Compound, Symmetry, Case, Functional, Remark, E_form [eV/atom]
tetragonal ordered Zn2Si0.5Ge0.5O4, "I-4, tetragonal", -, SevenNet-0 (machine-learned potential), -, -1.82
orthorhombic La1 Si3 Sr1, "Cmcm, orthorhombic", -, PET-MAD-S 1.6 (machine-learned potential), -, -0.64
monoclinic Hf1 S1 Te5 Zr2, "Cm, monoclinic", "two-dimensional structure, 1 monolayer", optB88-vdW, doubtful: it includes the strain energy of another functional's geometry, -0.96
tetragonal Ba1 Ge1 P1 Rh2, "I4mm, tetragonal", -, LDA, doubtful: it includes the strain energy of another functional's geometry, -0.92
Nb4Mo3Ru2, P-3m1, -, PET-OMat-S (machine-learned potential), -, -0.14
β-bismuth tantalate, -, -, MS0, doubtful: it includes the strain energy of another functional's geometry, -2.29
rhombohedral Ni2 Ti2 Zn3, "R-3m, rhombohedral", -, PBEsol, -, -0.31
monoclinic Br5 Cl1 Ta2 Zn1, "Cm, monoclinic", -, rev-vdW-DF2, -, -0.90
orthorhombic ordered In0.5Ga0.25Al0.25P0.25As0.75, "Fmm2, orthorhombic", -, PET-OMat-S (machine-learned potential), -, -0.32
cubic Ag1 Mg2 Y1, "F-43m, cubic", -, SevenNet-0 (machine-learned potential), -, -0.18
Ba4ZnHgAsP3, P1, -, N12, doubtful: it includes the strain energy of another functional's geometry, -0.75
monoclinic Hf1 S2 Se1 Ta1 Te5 Ti2, "Pm, monoclinic", -, HSE06+D3(BJ), doubtful: it includes the strain energy of another functional's geometry, -0.98
orthorhombic Al3 As4 In3 P2, "C222, orthorhombic", -, HSE06, doubtful: it includes the strain energy of another functional's geometry, -0.50
triclinic F10 Ni1 Pd1, "P-1, triclinic", -, TM, doubtful: it includes the strain energy of another functional's geometry, -1.08
monoclinic O1 S3 Si2, "C2, monoclinic", -, AM05, doubtful: it includes the strain energy of another functional's geometry, -1.08
trigonal Al1 As6 Ga4 In1, "P3, trigonal", -, r2SCAN, -, -0.46
orthorhombic Hf3 Ir6 Sc1 Y2, "Immm, orthorhombic", -, r²SCAN+SOC, -, -0.92
tetragonal Fe3 Mn1, "I4/mmm, tetragonal", -, PBEsol, doubtful, -0.01
tetragonal Ba1 Pd2 Sb1 Sn1, "P4/nmm, tetragonal", -, MS-PBEl, doubtful: it includes the strain energy of another functional's geometry, -0.85
monoclinic ordered Mg0.25Cd0.25Zn0.5Se0.25S0.75, "Cm, monoclinic", -, MACE-MPA-0 (machine-learned potential), -, -0.86
tetragonal Ni1 Y2 Zn1, "P4/mmm, tetragonal", -, mBEEF, doubtful: it includes the strain energy of another functional's geometry, -0.40
rhombohedral Al1 Pt1 Y4 Zn2, "R-3m, rhombohedral", -, r2SCAN, -, -0.67
orthorhombic Ag1 Ga2 La1, "Cmcm, orthorhombic", -, HSE06, -, -0.56
orthorhombic Ba3 F12 Mg2 Pb1, "Amm2, orthorhombic", -, HSE06, -, -3.67
orthorhombic Co1 Mo1 Ni2, "Cmcm, orthorhombic", -, r²SCAN+rVV10, -, 0.04
La5As4Sb, C2/m, -, MACE-MPA-0 (machine-learned potential), -, -1.50
orthorhombic Co2 Fe1 Si2, "Pmma, orthorhombic", -, r2SCAN, doubtful: it includes the strain energy of another functional's geometry, -0.26
monoclinic Cu5 Ru1, "C2/m, monoclinic", -, PET-OMAD-S (machine-learned potential), -, 0.14
Ba2In6Sn, P-3m1, -, r²SCAN+SOC, doubtful: it includes the strain energy of another functional's geometry, -0.47
tetragonal N1 Nb2 Zr1, "P4/nmm, tetragonal", -, MS0, doubtful: it includes the strain energy of another functional's geometry, -0.87
tetragonal Ge1 Rh1 Zr4, "I422, tetragonal", -, rev-vdW-DF2, doubtful: it includes the strain energy of another functional's geometry, -0.61
orthorhombic Pb1 Sn2 Te3, "Immm, orthorhombic", -, PET-MAD-S 1.6 (machine-learned potential), -, -0.36